Calculated properties

When LiBiAs2O7 (C2) is calculated with r2SCAN meta-GGA, the V_zz at the Li nucleus is -0.107 ×10²¹ V/m², the electric field gradient asymmetry η at the lithium nucleus is 0.09, the absolute value of the nuclear quadrupole coupling constant of lithium is 0.103 MHz, the highest ν_NQR(Li) is 0.052 MHz, the V_zz at the Bi nucleus is 13.9 ×10²¹ V/m² and the electric field gradient asymmetry η at the bismuth nucleus is 0.26.
We ran r2SCAN meta-GGA on rhombohedral Ca3LaRh8 (R3m) and found that its Fermi-level density of states is 0.91 per eV per atom.
When hexagonal LuCuSn (P6_3/mmc) is calculated with r2SCAN meta-GGA, the bulk modulus B is 85 GPa.
When orthorhombic BaLa2NiO5 (Immm) is calculated with r²SCAN+U, the rigidity modulus is 53.8 GPa, the Young's modulus E is 141 GPa, the Poisson's ratio σ is 0.31, the mass density is 6.61 g/cm3, the bulk modulus is 121 GPa and the universal anisotropy factor A_U is 0.73.
We ran r2SCAN meta-GGA on orthorhombic YMg4Ni (Pmma) and found that its ΔH_f is -0.13 eV per atom.
When YAsS (I4/mmm) is calculated with r2SCAN meta-GGA, the spectral position of the reflectivity minimum is 480 nm and the dip reflectivity R_dip is 22 %.
When monoclinic CsUO2(SeO3)Cl (P2_1/c) is calculated with r²SCAN shifted to the HSE06 gap, the energy at which direct absorption first reaches 1 per micrometre is 4.22 eV, the calculated energy difference ΔE (absorption onset minus band gap) is 0.12 eV, the energy at which direct absorption first reaches 10 per micrometre is 4.68 eV, the direct optical absorption coefficient α at λ = 589 nm is 0.00 per μm and the ideal solar cell efficiency η (thickness L = 0.5 μm, direct absorption) is 0.0 %.
We ran r²SCAN+rVV10 on HfTiSe4 (P2/m) and found that its V_zz at the Hf nucleus is -7.05 ×10²¹ V/m², its electric field gradient asymmetry η at the hafnium nucleus is 0.03, its absolute value of the nuclear quadrupole coupling constant of hafnium is 574 MHz, its highest ν_NQR(Hf) is 123 MHz, its V_zz at the Ti nucleus is -1.70 ×10²¹ V/m² and its electric field gradient asymmetry η at the titanium nucleus is 0.01.
We ran r2SCAN meta-GGA on rhombohedral Ni3Au2Al2 (R-3m) and found that its electron occupation of the 3d subshell per nickel atom is 9.0, its occupied Ni 3d band centre relative to E_F is -1.82 eV, its electron occupation of the 5d subshell per gold atom is 9.6, its occupied Au 5d band centre relative to E_F is -4.87 eV, its electron occupation of the 3p subshell per aluminum atom is 2.4 and its occupied Al 3p band centre relative to E_F is -4.20 eV.
When tetragonal Sc4TaCo5 (P4/mmm) is calculated with r2SCAN meta-GGA, the maximum ρλ over the transport axes is 83.5 ×10⁻¹⁶ Ω m².
We ran r²SCAN+rVV10 on C4H4IN3 (Cmce) and found that its average C Bader charge is 0.65 e, its average H Bader charge is 0.29 e, its average N Bader charge is -1.30 e and its average I Bader charge is 0.13 e.
When tetragonal NbCo2Rh (P4/mmm) is calculated with r2SCAN meta-GGA, the magnetization M is 0.45 μB per atom.